Calculated properties

Hg2InAlI4 in P1 (under biaxial strain of +2.25% in the (001) plane) was studied in N12-SX, where its calculated E_g (direct) equals 2.305 eV.